Calculated properties

Task: estimate the rev-vdW-DF2//r²SCAN+rVV10 result for the reaction [C2F3O2]* + Hf(NMe2)4 → NMe2* + [C2F3O2]Hf(NMe2)3* (Hf(NMe2)4 = tetrakis(dimethylamido)hafnium) at a full inhibitor layer of CF3COOH (bound by CF3COOH → C2O2F3* + ½ H2; 6.3 per nm²) on bare Ru(0001) (1.57 nm² cell) (remark: not checked against measurements; from a constrained structure, not a true saddle; its electronic state is in doubt).
Answer: E_TS relative to the separated reactants 5.76 eV